DFT results

[r²SCAN] Sc5AsS4 [Immm]: line resistivity at 8 nm linewidth and 300 K (square cross-section, r2SCAN with any spin-orbit coupling correction) = 40.7 μΩ-cm, τ_Drude (300 K, r2SCAN, SOC-corrected where applicable) = 5.2 fs, phonon-limited resistivity at 77 K from the Ziman formula (r2SCAN, including any spin-orbit correction) = 4.82 μΩ-cm, plasma frequency ωp (r²SCAN, with any spin-orbit correction) = 5.43 eV, relative increase in electron-phonon resistivity with temperature at 300 K in r²SCAN (spin-orbit correction included, if any) = 0.365 % per K, maximum-to-minimum directional resistivity ratio = 1.08
[r²SCAN] Na3Pd4Ge4 [I-43m]: line resistivity at 8 nm linewidth and 300 K (square cross-section, r2SCAN with any spin-orbit coupling correction) = 49.3 μΩ-cm, τ_Drude (300 K, r2SCAN, SOC-corrected where applicable) = 11.5 fs, Ziman resistivity ρe-ph at T = 77 K = 5.21 μΩ-cm, plasma frequency ωp (r²SCAN, with any spin-orbit correction) = 3.96 eV, relative increase in electron-phonon resistivity with temperature at 300 K in r²SCAN (spin-orbit correction included, if any) = 0.350 % per K, maximum-to-minimum directional resistivity ratio from r2SCAN with any spin-orbit coupling correction = 1.00
[r²SCAN] La3AsS2 [Immm]: line resistivity at 8 nm linewidth and 300 K (square cross-section, r2SCAN with any spin-orbit coupling correction) = 32.3 μΩ-cm, τ_Drude (300 K, r2SCAN, SOC-corrected where applicable) = 12.1 fs, phonon-limited resistivity at 77 K from the Ziman formula (r2SCAN, including any spin-orbit correction) = 3.00 μΩ-cm, plasma frequency ωp (r²SCAN, with any spin-orbit correction) = 4.74 eV, relative increase in electron-phonon resistivity with temperature at 300 K in r²SCAN (spin-orbit correction included, if any) = 0.358 % per K, maximum-to-minimum directional resistivity ratio from r2SCAN with any spin-orbit coupling correction = 1.08
[r²SCAN] AgCd7 [P-6m2], spin-orbit: if heavy: line resistivity at 8 nm linewidth and 300 K (square cross-section, r2SCAN with any spin-orbit coupling correction) = 19.0 μΩ-cm
[r²SCAN] LaCdAl [C2/m]: line resistivity at 8 nm linewidth and 300 K (square cross-section, r2SCAN with any spin-orbit coupling correction) = 77.7 μΩ-cm, τ_Drude (300 K, r2SCAN, SOC-corrected where applicable) = 13.4 fs, phonon-limited resistivity at 77 K from the Ziman formula (r2SCAN, including any spin-orbit correction) = 10.94 μΩ-cm, Drude plasma frequency calculated with r2SCAN = 2.48 eV, relative increase in electron-phonon resistivity with temperature at 300 K in r²SCAN (spin-orbit correction included, if any) = 0.353 % per K, maximum-to-minimum directional resistivity ratio from r2SCAN with any spin-orbit coupling correction = 1.88
[r²SCAN] Sr2Ni5Zn5 [Cmmm], spin-orbit: if heavy: line resistivity at 8 nm linewidth and 300 K (square cross-section, r2SCAN with any spin-orbit coupling correction) = 26.7 μΩ-cm
[r²SCAN] Tc2Al [I4/mmm]: line resistivity at 8 nm linewidth and 300 K (square cross-section, r2SCAN with any spin-orbit coupling correction) = 25.2 μΩ-cm, τ_Drude (300 K, r2SCAN, SOC-corrected where applicable) = 14.0 fs, phonon-limited resistivity at 77 K from the Ziman formula (r2SCAN, including any spin-orbit correction) = 1.53 μΩ-cm, plasma frequency ωp (r²SCAN, with any spin-orbit correction) = 4.96 eV, relative increase in electron-phonon resistivity with temperature at 300 K in r²SCAN (spin-orbit correction included, if any) = 0.389 % per K, maximum-to-minimum directional resistivity ratio from r2SCAN with any spin-orbit coupling correction = 1.71
[r²SCAN] Zr4BN2 [Cmcm]: line resistivity at 8 nm linewidth and 300 K (square cross-section, r2SCAN with any spin-orbit coupling correction) = 57.6 μΩ-cm, τ_Drude (300 K, r2SCAN, SOC-corrected where applicable) = 12.2 fs, phonon-limited resistivity at 77 K from the Ziman formula (r2SCAN, including any spin-orbit correction) = 4.78 μΩ-cm, plasma frequency ωp (r²SCAN, with any spin-orbit correction) = 2.87 eV, temperature coefficient of the phonon-limited resistivity at 300 K = 0.423 % per K, maximum-to-minimum directional resistivity ratio from r2SCAN with any spin-orbit coupling correction = 1.67